Simulation summary

With PET-MAD-S 1.6 (machine-learned potential), we obtain for half-Heusler TiPtGe (space group F-43m, cubic) (ε_biax = +3% in the (110) plane, all other strains zero) an energy relative to the unstrained cell of 32.51 meV/atom and a mean in-plane stress, positive in tension of 9.179 GPa.